Q: What does rVV10 give for CdSn₅Se₆ (No. 35) (+1% uniaxial strain parallel to [010])?
A: The length of lattice vector a is 7.579 Å, the unit cell dimension b is 22.52 Å, the unit-cell edge length c is 4.073 Å, the density is 5.637 g/cc, the avg. NN distance r_NN is 2.897 Å and the shortest Cd nearest-neighbour distance is 2.736 Å.

Task: estimate the DFT-PBEsol result for Hf₆C₅ (No. 12) (+2.4% isotropic strain within the (001) plane).
Answer: V/N 14 Å3/atom

Q: What does DFT-r2SCAN give for CoNiGeSi (No. 6)?
A: The average DOS within approximately ±0.2 eV of the Fermi level is 0.330 states/eV per atom.

Task: estimate the PET-MAD-S 1.6 (machine-learned potential) result for In₇GaP₄As₄ (No. 25) (remark: without LO-TO splitting).
Answer: highest phonon wavenumber at q = 0 (without LO–TO splitting) 321 1/cm